With MACE-MPA-0 (machine-learned potential), we obtain for the (010) surface of GeSiCSn (Pmm2) (13.2 Å film) a surface energy σ of 0.90 J m⁻².
With r2SCAN, we obtain for an O substitutional on B in B4MoTi (P6/mmm, #191) (1 out of 16) a cell parameter a of 3.053 Å, a cell length c of 6.543 Å, an average distance from the dopant site to its 3 nearest neighbors of 1.915 Å and a volumetric strain based on volume per atom of 2.604 %.
With r2SCAN, we obtain for a Zr substitutional on Nb (site 1 of 2) in C7Hf4Nb2Ti (Imm2, #44) (1 out of 4) a cell parameter a of 3.231 Å, a length of lattice vector b of 4.573 Å, a cell length c of 22.60 Å, an average distance from the dopant site to its 6 nearest neighbors of 2.313 Å and a volumetric strain based on volume per atom of 1.079 %.
Calculations on a (101) film of TiHg (about 14 Å thick) with PBEsol (remark: doubtful) yield a cell parameter a of 2.980 Å, a length of lattice vector b of 5.017 Å, a mean nearest-neighbour distance of 2.850 Å and a vertical height h between the lowest and highest atoms of 12.20 Å.